When cubic Ir7In (Fm-3m) (fixed Pt7In cell) is calculated with MACE-MPA-0 (machine-learned potential), the bulk modulus is 205 GPa.
When SnTe (Pm-3m) (at 4 GPa) is calculated with PBEsol, the density of states within about 0.2 eV of the Fermi level is 0.646 states/eV per atom and the mean Fermi velocity is 9.221 10⁵ m/s.
We ran AM05 on GeTiO3 (P4mm) (at 8 GPa) and found that its volume is 11.4 Å³ per atom.
When L12 Pd3Sn (Pm-3m) is calculated with PBEsol+DMFT, the largest lasting moment of a d shell in the paramagnet is 0.000 μB, the largest instantaneous moment of a d shell is 0.674 μB and the mass enhancement of the quasiparticles is 1.026.
When hexagonal FeCo4Pd (P6/mmm) is calculated with PET-OMat-S (machine-learned potential) (remark: without LO-TO splitting), the top optical phonon is 282 cm⁻¹.
We ran LDA on monoclinic HfZr2Pd4As4 (Pm) and found that its energy of formation is -0.89 eV per atom.
When rhombohedral Ti3MoC3N (R3m) ((10-10) in-plane biaxial strain of -2.25%) is calculated with HSE06, the density of states within about 0.2 eV of the Fermi level is 0.280 states/eV per atom.
When tetragonal VWMoPd (I4mm) is calculated with SOGGA, the density of states within about 0.4 eV of the Fermi level is 0.709 states/eV per atom.